P21/c Ba3P14(011) on I4/mmm Bi2O2Se(112) by r2SCAN+rVV10 → ideal work of separation 0.438 J/m2, d_min (film–substrate) 2.64 Å, dipole potential step across the interface 0.0863 eV
Ta3W2SiB2(112) slab [I4cm] by r2SCAN meta-GGA → specific surface energy 3.12 J/m2
LaTaO4 (001) (P21/c) grown on Ta2O5 (100) (C2/c) by r2SCAN+rVV10 → ideal work of separation 1.21 J/m2, d_min (film–substrate) 2.03 Å
PbI2 (0001) (P63mc) [4H polytype] grown on Sb2S3 (100) (Pnma) by r2SCAN+rVV10 → ideal work of separation 0.179 J/m2, d_min (film–substrate) 3.74 Å, dipole potential step across the interface -0.0716 eV